{"formula": "cubic Hf1 Ni5", "sg": "F-43m", "xc": "DFT-r2SCAN", "v_F (rms) [10⁵ m/s]": 2.22, "a-axis plasma frequency [eV]": 2.84, "intraband plasma frequency for b-axis polarisation [eV]": 2.84, "ω_p,c [eV]": 2.84}